Simulation summary

We ran rev-vdW-DF2//r²SCAN+rVV10 on the reaction BCl3 → BCl2* + Cl* (dissociative adsorption) on clean α-quartz SiO₂(0001) terminated with Si–O–Si bridges (calculated in a cell of 1.44 square nanometers) (remark: not checked against measurements; may be largely strain) and found that its reaction energy (from the separated reactants to the product) is 2.67 eV.
When an In atom (neighbours O at 2.03, 2.08, 2.18 and 2.23 Å; H at 1.94 Å; nearest metal In at 3.06 Å; 1.94 Å from the defect) at an O vacancy holding one H (charge +1; as H on metal; the missing O was bonded to 4 In; nearest metals In at 2.2 Å, In at 2.3 Å, In at 2.5 Å, In at 2.5 Å and Ga at 3.5 Å) in reduced-density amorphous InGaZnO₄ (ρ = 5.53 g cm⁻³) is calculated with HSE06 ΔSCF on r²SCAN geometries (remark: not checked against measurements; a learned potential made the glass; without the cell's charged background, about 0.2 eV higher per unit of positive charge), the core-level In 3d binding-energy shift (relative to its element's mean in the defect-free film) is 0.50 eV.